Task: estimate the HSE06 hybrid DFT result for Bi1 Ca2 Sb2 [Immm, No. 71].
Answer: density of states within about 0.2 eV of the Fermi level 0.365 states/eV per atom